Computed values

SiO2 (P6222) (+3% biaxial strain in the (10-10) plane, other dimensions held) was studied in DFT-PBEsol, where its mean distance to the nearest neighbour equals 1.640 Å, its shortest distance from O to its first shell of neighbours equals 1.638 Å and its longest distance from O to its first shell of neighbours equals 1.645 Å. Within DFT-PBE, ordered CdSe0.5Te0.5 (P3m1, #156) (+3% biaxial strain in (0001), no Poisson relaxation) is found to have a mean distance to the nearest neighbour of 2.781 Å, a shortest distance from Cd to its first shell of neighbours of 2.720 Å and a longest distance from Cd to its first shell of neighbours of 2.906 Å. manganese cobalt fluoride (MnCoF4) (Cmmm, #65) (uniaxial strain ∥ [100]: +1.6%, transverse dimensions constant) was studied in DFT-PBEsol, where its mean distance to the nearest neighbour equals 2.043 Å, its shortest distance from F to its first shell of neighbours equals 2.025 Å and its longest distance from F to its first shell of neighbours equals 2.119 Å. Within DFT-PBEsol, CdZnGeO4 (Pmc21) (on the lattice of CdZnSnO4) is found to have a mean distance to the nearest neighbour of 1.957 Å and a mean distance from the Ge site to its 6 nearest neighbours of 1.983 Å. Within r2SCAN+D3(BJ), Ge2Si5C5 (Cm, #8) (sheared by +3.38% between the [010] and [100] axes) is found to have a mean distance to the nearest neighbour of 1.827 Å, a shortest distance from Ge to its first shell of neighbours of 1.896 Å and a longest distance from Ge to its first shell of neighbours of 2.967 Å. PtFeNi6 (Fm-3m) (+1.5% biaxial strain in the (001) plane, other dimensions held) was studied in DFT-PBEsol, where its mean distance to the nearest neighbour equals 2.529 Å, its shortest distance from Ni to its first shell of neighbours equals 2.529 Å and its longest distance from Ni to its first shell of neighbours equals 2.548 Å. Within DFT-PBE, ordered InP0.8As0.2 (R3m, #160) (+3% biaxial strain in (0001), no Poisson relaxation) is found to have a mean distance to the nearest neighbour of 2.622 Å, a shortest distance from In to its first shell of neighbours of 2.608 Å and a longest distance from In to its first shell of neighbours of 2.702 Å. Pb2ZrSnO6 (P4mm) (on the lattice of Pb2ZrTiO6) was studied in DFT-PBEsol, where its mean distance to the nearest neighbour equals 2.107 Å and its mean distance from the Sn site to its 5 nearest neighbours equals 2.005 Å. ordered NbAs0.25P0.75 (C2, #5) (+1.6% biaxial strain in (001), no Poisson relaxation) was studied in DFT-PBEsol, where its mean distance to the nearest neighbour equals 2.542 Å, its shortest distance from As to its first shell of neighbours equals 2.570 Å and its longest distance from As to its first shell of neighbours equals 2.602 Å. Within DFT-PBEsol, Zn3Rb2GeAs4 (C222, #21) (+2% biaxial strain in (001), no Poisson relaxation) is found to have a mean distance to the nearest neighbour of 2.744 Å, a shortest distance from Zn to its first shell of neighbours of 2.558 Å and a longest distance from Zn to its first shell of neighbours of 2.936 Å. Within DFT-PBE, FeNi intermetallic (P3m1, #156) (cell parameters taken from RuNi) is found to have a mean distance to the nearest neighbour of 2.529 Å and a mean distance from the Fe site to its 12 nearest neighbours of 2.617 Å. hexagonal diplatinum silicide (uniaxial strain ∥ [0001]: +3.6%, transverse dimensions constant) was studied in DFT-r2SCAN, where its mean distance to the nearest neighbour equals 2.401 Å, its shortest distance from Pt to its first shell of neighbours equals 2.362 Å and its longest distance from Pt to its first shell of neighbours equals 2.914 Å. A nanosheet of tin zirconium bismuth bromide (SnZrBi2Br2) was studied in DFT-PBE, where its mean distance to the nearest neighbour equals 2.918 Å, its height between the outermost atoms equals 4.021 Å, its lattice constant a equals 3.499 Å, its lattice constant b equals 7.840 Å and its mean distance from the Sn site to its 8 nearest neighbours equals 3.213 Å. ScTaFe2 intermetallic (Fm-3m, #225) (cell parameters taken from TiTaFe2) was studied in DFT-PBEsol, where its mean distance to the nearest neighbour equals 2.575 Å and its mean distance from the Sc site to its 8 nearest neighbours equals 2.575 Å. Within DFT-PBEsol, NiAl2 intermetallic (I4/mmm, #139) (+1% biaxial strain in (001), no Poisson relaxation) is found to have a mean distance to the nearest neighbour of 2.539 Å, a shortest distance from Al to its first shell of neighbours of 2.521 Å and a longest distance from Al to its first shell of neighbours of 2.731 Å. indium gallium phosphide (In2GaP3) (P3m1, #156) (+1.5% biaxial strain in (0001), no Poisson relaxation) was studied in DFT-PBEsol, where its mean distance to the nearest neighbour equals 2.469 Å, its shortest distance from P to its first shell of neighbours equals 2.364 Å and its longest distance from P to its first shell of neighbours equals 2.562 Å. Al2Ga2N3P (Cm, #8) (uniaxial strain ∥ [010]: +3.6%, transverse dimensions constant) was studied in DFT-PBE, where its mean distance to the nearest neighbour equals 2.006 Å, its shortest distance from Ga to its first shell of neighbours equals 2.018 Å and its longest distance from Ga to its first shell of neighbours equals 2.250 Å. Within PBE+D3(BJ), MoVSe2Te2 (P3m1, #156) (cell parameters taken from TaMoSe2Te2) is found to have a mean distance to the nearest neighbour of 2.587 Å and a mean distance from the V site to its 6 nearest neighbours of 2.599 Å. Within DFT-PBE, hafnium zirconium titanium nitride (HfZr2Ti3N6) (P3m1, #156) (+1% biaxial strain in (11-20), no Poisson relaxation) is found to have a mean distance to the nearest neighbour of 2.202 Å, a shortest distance from Hf to its first shell of neighbours of 2.234 Å and a longest distance from Hf to its first shell of neighbours of 2.243 Å. NbTi5O12 (C2/m) (-2.4% biaxial strain in the (001) plane, other dimensions held) was studied in DFT-PBEsol, where its mean distance to the nearest neighbour equals 1.920 Å, its shortest distance from O to its first shell of neighbours equals 1.894 Å and its longest distance from O to its first shell of neighbours equals 1.978 Å. Within DFT-PBEsol, CuPt-ordered InP0.5As0.5 (uniaxial strain ∥ [0001]: +1%, transverse dimensions constant) is found to have a mean distance to the nearest neighbour of 2.580 Å, a shortest distance from P to its first shell of neighbours of 2.562 Å and a longest distance from P to its first shell of neighbours of 2.579 Å. Ga3InN3Sb (P3m1, #156) (+2% biaxial strain in (0001), no Poisson relaxation) was studied in rev-vdW-DF2, where its mean distance to the nearest neighbour equals 2.112 Å, its shortest distance from In to its first shell of neighbours equals 2.265 Å and its longest distance from In to its first shell of neighbours equals 2.265 Å. Within DFT-PBEsol, β-sodium disulfide (P63/mmc, #194) (+3% biaxial strain in (11-20), no Poisson relaxation) is found to have a mean distance to the nearest neighbour of 2.534 Å, a shortest distance from S to its first shell of neighbours of 2.161 Å and a longest distance from S to its first shell of neighbours of 2.161 Å. MnFe2Co4Ni5 (Pmm2) (+1.6% biaxial strain in the (001) plane, other dimensions held) was studied in DFT-PBE, where its mean distance to the nearest neighbour equals 2.515 Å, its shortest distance from Ni to its first shell of neighbours equals 2.505 Å and its longest distance from Ni to its first shell of neighbours equals 2.563 Å. KCuH3 (I4/mcm) (-2.4% uniaxial strain along [110]) was studied in DFT-PBEsol (remark: doubtful: the cells may differ in a second way, such as a distortion that only some of them made, so their differences needn't come from the stated change), where its mean distance to the nearest neighbour equals 1.816 Å. Within DFT (LDA), copper cadmium oxide (Cu2CdO4) (I41/amd, #141) (cell parameters taken from Cu2ZnO4) is found to have a mean distance to the nearest neighbour of 1.863 Å and a mean distance from the Cd site to its 4 nearest neighbours of 2.097 Å. Within DFT-PBEsol, europium aluminum silicide (EuAl2Si2) (P-3m1, #164) (cell parameters taken from CaAl2Si2) is found to have a mean distance to the nearest neighbour of 2.597 Å and a mean distance from the Eu site to its 6 nearest neighbours of 3.005 Å. lanthanum rhodium silicide (LaRhSi3) (I4mm, #107) (sheared by +2.4% between the [100] and [001] axes) was studied in DFT-PBEsol, where its mean distance to the nearest neighbour equals 2.513 Å, its shortest distance from Rh to its first shell of neighbours equals 2.362 Å and its longest distance from Rh to its first shell of neighbours equals 2.375 Å. In3GaN4 (Pm) (+3.6% shear strain between [010] and [100]) was studied in DFT-r2SCAN, where its mean distance to the nearest neighbour equals 2.053 Å, its shortest distance from Ga to its first shell of neighbours equals 1.951 Å and its longest distance from Ga to its first shell of neighbours equals 2.047 Å. Within DFT-PBE, ZrRu intermetallic (Pm-3m, #221) (cell parameters taken from TiRu) is found to have a mean distance to the nearest neighbour of 2.669 Å and a mean distance from the Zr site to its 8 nearest neighbours of 2.669 Å. Within DFT-PBE, LiGeNbO5 (Pnma) (-1.5% uniaxial strain along [100], other dimensions held) is found to have a mean distance to the nearest neighbour of 1.808 Å, a shortest distance from O to its first shell of neighbours of 1.757 Å and a longest distance from O to its first shell of neighbours of 1.903 Å. Within PBE+D3(BJ), MoSSe (P-6m2) (+1% uniaxial strain along [0001], other dimensions held) is found to have a mean distance to the nearest neighbour of 2.465 Å, a shortest distance from S to its first shell of neighbours of 2.415 Å and a longest distance from S to its first shell of neighbours of 2.415 Å.